Calculated properties

(001) face of monoclinic HfO₂, reconstructed while bare and then modified by replacing O with 2 Cl at 2.8 per nm², recoil ejection of HfCl from the surface, kick along the outward normal to the group HfCl as a whole with ligands that it shared with its neighbours, which has 4 Hf-O, 1 Hf-Cl and 1 Cl-Hf bonds to the surface and whose Hf lies 3.39 Å below the highest atom, 1.06 nm² cell at 0 K, one trajectory after a recoil of 17.78 eV, the departing fragment being the kicked atoms with any ligands that hung on them, less any that have broken away / r2SCAN molecular dynamics (remark: may be off, as the trajectory didn't conserve energy well) / rise of the departing fragment at 14.46 fs: 0.56 Å / rise of the departing fragment at 27.07 fs: 1.00 Å / rise of the departing fragment at 44.39 fs: 1.53 Å / rise of the departing fragment at 65.39 fs: 2.06 Å / rise of the departing fragment at 86.39 fs: 2.52 Å / rise of the departing fragment at 112.9 fs: 3.02 Å
amorphous indium gallium oxide with an atomic In:Ga ratio of 1:5, O atom (bonded to 1 In and 2 Ga; 2.32 Å from the defect) at an O vacancy holding one H (charge +1; as H on metal; the missing O was bonded to 3 Ga; nearest metals Ga at 1.7 Å, Ga at 2.1 Å, Ga at 2.2 Å, Ga at 3.4 Å and Ga at 3.6 Å) / HSE06 on r2SCAN geometries (remark: such values missed their lab check; a learned potential made the glass; the structure isn't a minimum in HSE06) / ¹⁷O QCC (C_Q): 6.03 MHz
the aqueous oxidation of the Ge-Si bond of Ge(SiH3)3-SiH3 (a cluster model of SiGe) by H2O2 with HF, 3 further explicit waters, etchant at 1 mol/L, its parts already together, multistep oxidation / LC-ωPBE-D3(BJ)/SMD//B3LYP-D4 (remark: this method missed its lab check; ωB97M-V's barriers for Ge and SiGe are far above those from measured etch rates) / Gibbs free energy of activation ΔG‡ at 25 °C for the greatest climb from the reactants or any previously reached minimum: 135.2 kJ mol⁻¹ / lg(k/s⁻¹) per bond from Eyring theory at 25 °C and c(preassociated etchant) = 1 mol/L: -10.9
C1 Nb1 (#225), Sn diffusing by the vacancy mechanism, on Nb's site, paired with a vacancy of Nb / PBEsol on r2SCAN geometries (remark: not checked against measurements; the ideal crystal is unstable in this method) / impurity–vacancy binding energy (positive if attractive): 0.01 eV
Ga interstitial near the interface of noncrystalline SiO₂ on noncrystalline InGaZnO₄ (model 2), 0.9 Å into the amorphous InGaZnO4 from interface 2, bonded to 5 O at charge +3, bonded to 3 O + 1 Si at charge +1 / TASK (remark: one site in one model; the glass itself may hold the carrier; includes a wider rearrangement of the stack; not converged with the cell's size; an unsure charge correction; the same calculation in HSE06 missed its lab check) / +3/+1 trap level above the valence band edge of amorphous InGaZnO₄: 1.96 eV
InP (110) surface, otherwise clean, reaction AsHC(CH3)3* → AsH* + H* + CH2C(CH3)2(g) (β-hydride elimination; the group's β H atom goes to a surface P atom that is bonded to its site) at two bonded surface atoms (In-AsHC(CH3)3 and P-H), 1.47 nm² cell / r2SCAN+rVV10 / transition-state Bader charge of the reacting P atom: -0.80 e / transition-state Bader charge of the reacting As atom: -0.23 e / transition-state Bader charge of the reacting H atom: 0.14 e
amorphous SiO₂ with surface densities of 2.1 OSi(CH3)3 and 2.1 OH per nm², O atom (in C4H13HfO4; bonded to H, C and Hf) of reacted Hf(OMe)4 (turned into C4H13HfO4 (with H from the slab, on O)), coverage 0.69 per nm² / PBEsol ΔSCF on r2SCAN+rVV10 geometries (remark: its lab check passed, but had no case like this; one small patch, and a learned potential made the glass; the surface is metastable, as it has a lower form; other products may be lower) / BE(O 1s) relative to E_vac of the surface prior to adsorption (single-line experimental calibration): 538.41 eV / O 1s BE shift from the substrate signal: 0.86 eV
clean (111) surface of platinum, C atom (in C4H10AlO; bonded to 3 H and Al) of the adsorbed product of the step AlMe2(OiPr) → AlMe(OiPr)* + Me*, coverage 0.94 per nm² / r2SCAN+rVV10 (remark: the program warned about the relaxation's electronic state; the product may have lower forms) / bond length d(C-H): 1.09 Å / bond length d(C-Al): 1.95 Å / z coordinate relative to the highest non-hydrogen atom of the slab without adsorbate: 3.6 Å
As1 B1 (#216), Fe_B substitutional defect at a 30° Shockley partial with B core, Burgers vector 1/6⟨112⟩, line along ⟨110⟩, glide plane (111), core structure: glide set, with its core atoms paired along the line, one defect per 13.5 Å of line / dielectric-dependent r2SCAN hybrid on r2SCAN geometries (remark: the same calculation in r2SCAN missed its lab check in Si) / dislocation binding energy with the Fermi level at the middle of the band gap, positive if attractive, defect charge -1 in the bulk and 0 at the dislocation core: 1.02 eV
reactant complex for gas-phase abstraction from Nb(CH₃)₃Cl₂ by CH₃ to give Nb(CH₂)(CH₃)₂Cl₂ and CH₄, doublet / PW6B95-D3(BJ)//ωB97X-D3(BJ) (remark: not checked against measurements) / enthalpy change from the free reactants at 298 K: -3.1 kJ mol⁻¹
reaction Ti(CH3)2Cp2(g) + 1/2 Si2H6(g) → TiSi(s) + 16/7 CpH(g) + 3/2 H2(g) + 4/7 CH4(g) / rev-vdW-DF2 (remark: this method missed its lab check, putting depositions too far uphill) / ΔE_rxn (electronic): 0.45 eV / free energy change of the reaction at 200 °C, 1 bar of each gas: -1.46 eV / free energy change of the reaction at 300 °C, 1 bar of each gas: -1.82 eV / free energy change of the reaction at 400 °C, 1 bar of each gas: -2.18 eV
fluorinated cubic bixbyite Y₂O₃(111) (initial bridging F density 3.1 nm⁻²) at an adsorbed HF coverage of 1.0 nm⁻², reaction HF(g) → HF(surface, split or whole), 1.94 nm² cell / HSE06//r2SCAN+rVV10 (remark: not checked against measurements) / ΔEr averaged over coverage from 0 to this value: -2.20 eV / average reaction energy from 0.5 per nm² to this coverage: -2.32 eV
outward diffusion of O at the N-terminated ε-TaN(101̄1) surface, the most weakly bound atom of an adsorbed layer of 4.8 O atoms/nm² (4 per cell), with the others left on the surface, from its most stable site 2.15 to 4.3 Å deep to that up to 2.15 Å deep / r2SCAN+rVV10 on rescaled rev-vdW-DF2 geometries (remark: not checked against measurements; the saddle leads to a state with a displaced host atom) / overall classical barrier height (ZPE excluded): 3.26 eV
(Zn, W)-codoped GaN in the rocksalt structure (25% and 8.33% of cation sites, respectively), stress-free, one quasi-random Ga32Zn12W4N48 cell / LDA (remark: not checked against measurements) / unit-cell edge length a: 4.232 Å
4H-SiC, Cl–P defect pair (Cl_C–P_Si), 4H polytype, charge +1, spin 1/2, on the hexagonal site of C and the hexagonal site of Si, about Cs symmetry, nucleus: Cl with 3 Si at 2.20 to 2.46 Å, part of the defect, 2.46 Å from the atom with the most spin / PBEsol on HSE06 geometries / quadrupolar coupling constant CQ of chlorine-35: 21.2 MHz / atomic spin population (Voronoi partitioning): 0.023 electrons
clean (0001) surface of ruthenium, band of the symmetric C-H stretch of CH2 bonded to C and three Ru (one mode per cell) at the reacting site after the step ZnEt2 → ZnEt* + Et*, 1.0 nm² cell / r2SCAN+rVV10 (remark: not checked against measurements; the product may have lower forms) / IR band intensity per simulation cell (electric field along the surface normal): 2.1 km/mol
SiO₂ on Si₀.₇₅Ge₀.₂₅(110) pseudomorphic to Si, Si atom (bonded to 3 Si at 2.35 to 2.37 Å; 0.0 Å from the defect's centre; 0.6 Å into the Si0.75Ge0.25 from the interface) at a Si dangling bond (backed by three Si, a centre of the Pb family) (charge -1; 0.6 Å into the Si0.75Ge0.25 from the interface) in a stack / r2SCAN ΔSCF on HSE06 geometries (remark: atoms' shifts narrowly missed their lab check; one small model of the interface; the frozen core made Si's shifts 12% too large in test molecules) / ΔBE (Si 2p, same atom, with defect minus without): -1.52 eV
Si–N bond cleavage by F⁻ in the silicon nitride cluster model SiF₃-NHSiH₃ in aqueous solution, 2 further explicit waters, etchant at 1 mol/L, associative path / LC-ωPBE-D3(BJ)/SMD//B3LYP-D4 (remark: this method missed its lab check; the change with temperature is unreliable; ωB97M-V's Si-N barriers are far below those from measured etch rates) / log10 of the Eyring rate constant per bond (s⁻¹) at 80 °C and 1 M etchant: 5.8
monoclinic ZrO2 (P21/c), Os on Zr's site, charge +2, spin 1, about C1 symmetry, nucleus: O with 1 Os at 1.93 Å and 2 Zr at 2.19 to 2.21 Å, 1.93 Å from the atom with the most spin / HSE06 / smallest-magnitude principal value of the ¹⁷O hyperfine tensor: -1.69 MHz / ¹⁷O principal hyperfine coupling constant (middle by magnitude): 9.76 MHz / largest-magnitude principal value of the ¹⁷O hyperfine tensor: -27.8 MHz / core-polarization contribution to the ¹⁷O isotropic hyperfine coupling constant: 11.4 MHz
pristine TiN(100), band of the antisymmetric Si-C stretch of CH3 bonded to Si (mixed with the rock of CH3 bonded to Si; N-Si stretch of Si bonded to three C and N; the higher in wavenumber of 2 such; one mode per cell) at the reacting site after the step SiMe3Cl → SiMe3* + Cl*, 1.2 nm² cell / PBEsol (remark: the product may have lower forms) / average bond length for the stretching mode: 1.889 Å
(2×1)-reconstructed Si(100) carrying one Cl on every dimer atom, etch step (*O)(*Si)(*SiCl)SiCl + Cl(g) → Si-Cl-Si, with the radical bridging the two atoms whose bond has parted (Cl• breaking the Si-Si dimer bond; O inserted in one of its back bonds), 1.18 nm² cell / r2SCAN+rVV10 (remark: not checked against measurements; its electronic state is in doubt; without the halogen atom's spin-orbit coupling) / energy change from the separated reactants to the product: -1.58 eV
monoclinic P21/c Hf₀.₅Zr₀.₅O₂ with 6.25% cation-site Tm doping and 1.56% of O sites vacant for charge compensation, stress-free, one quasi-random Hf15Zr15Tm2O63 cell / r2SCAN+rVV10 (remark: not checked against measurements) / ⟨ε∞⟩: 4.65
Co(CH3N(CH2)CH2CH2N(CH3)CH3) adsorbed on Al/Co-terminated CoAl(110) precovered with 5.5 AlCl per nm², 0.91 nm² cell / optB88-vdW//rev-vdW-DF2 (remark: the same calculation in rev-vdW-DF2 missed its lab check on clean surfaces; an adsorbed state may be short-lived) / formation energy relative to Co(s), CH₄(g), NH₃(g) and H₂(g): 5.67 eV / change in adsorption energy relative to the clean surface (positive = weaker binding): 0.53 eV
theta-Al2O3 (C2/m), Hf on Al's site next to a vacancy of Al, charge 0, spin 1, on the Al site with 4 O at a mean 1.77 Å and the Al site with 4 O at a mean 1.77 Å, about Cs symmetry, nucleus: Hf with 6 O at 1.83 to 2.28 Å, part of the defect, 3.36 Å from the atom with the most spin / PBEsol on HSE06 geometries (remark: the ground state is unsure; the isotropic part lacks core polarization) / ¹⁷⁷Hf Fermi contact hyperfine interaction: -1.08 MHz / dipolar ¹⁷⁷Hf hyperfine coupling constant T (A∥ = a_iso + 2T): 0.10 MHz
MgAl₂O₄ spinel, Rh-on-Mg substitution / DD-RSH-CAM / full width at half maximum of the emission band at room temperature for electron capture at charge +1: 0.78 eV
diamond (C), Y at a substitutional site, charge +2, spin 3/2, about C3v symmetry, nucleus: C with 4 C at 1.52 to 1.55 Å, 2.21 Å from the atom with the most spin, mean of 3 alike / HSE06 (remark: the ground state is unsure) / ¹³C hyperfine tensor eigenvalue with the smallest absolute value: 7.10 MHz / intermediate-magnitude principal value of the ¹³C hyperfine tensor: 7.28 MHz / ¹³C hyperfine tensor eigenvalue with the largest absolute value: 12.0 MHz / core contribution to A_iso(¹³C): -1.24 MHz
MgO (Fm-3m), vacancy of Mg, net spin 4 μB at charge +2 and 3 μB at charge +1 / HISS (remark: the spin is unsure; this method missed its lab check) / (+2/+1) CTL above the VBM: 0.52 eV / (+2/+1) CTL below the CBM: 7.29 eV
amorphous indium gallium oxide with an atomic In:Ga ratio of 3:1, O atom (bonded to 2 In and 1 Ga; 3.17 Å from the defect) at interstitial H (charge -1; as H on metal; nearest metals In at 1.8 Å, In at 2.1 Å, In at 2.8 Å, In at 2.9 Å and In at 3.5 Å) / LAK on r2SCAN geometries (remark: such values missed their lab check; a learned potential made the glass; usually not the lowest form at this charge) / ¹⁷O QCC (C_Q): 4.48 MHz
amorphous oxide with a metal composition of In:Ga:Zn = 3:2:1, O atom (bonded to 3 In and 1 Zn; 2.94 Å from the defect) at an O vacancy with one H 2.0 Å away (charge -1; as H on metal; the missing O was bonded to 3 In and 1 Ga; the metals nearest to the vacant site are Ga at 1.8 Å, In at 1.8 Å, In at 2.2 Å, In at 2.4 Å and Ga at 3.8 Å) / LAK on r2SCAN geometries (remark: such values missed their lab check; a learned potential made the glass; it may ionize in a larger cell; metals trap two of the electrons, and in HSE06 such forms are almost never as stable as charge +1) / ¹⁷O QCC (C_Q): 3.55 MHz
Mo(110) with 0.9 I/nm² on the terrace, etch step *MoI + *I → MoI2(g) (the Mo is an adatom, and takes I from the terrace), 1.12 nm² cell / RPBE//r2SCAN+rVV10 (remark: not checked against measurements) / ΔE to the adsorbed final state, prior to desorption: 0.17 eV
HfCp(NMe2)3 adsorbed on fluorinated bixbyite In2O3(111), with 3.4 bridging F per nm², coverage 0.56 per nm², intact / RPBE-D3//r2SCAN+rVV10 (remark: not checked against measurements; a bond of the surface opens) / adsorption energy E_ads (negative = exothermic): -1.80 eV
orthorhombic Hf₀.₅Zr₀.₅O₂(100) film on an amorphous SiO₂ substrate, Si atom (bonded to 3 O at 1.63 to 1.65 Å and 1 Si at 2.39 Å; 1.4 Å from the defect's centre; 4.1 Å into the amorphous SiO2 from the interface) at an O vacancy (charge 0; 3.0 Å into the amorphous SiO2 from the interface) in a stack / r2SCAN ΔSCF on HSE06 geometries (remark: atoms' shifts narrowly missed their lab check; one small model of the interface; the alloy is an ordered stand-in; the frozen core made Si's shifts 12% too large in test molecules) / Si 2p BE shift (reference: mean peak position inside the amorphous SiO₂, defect absent): -0.80 eV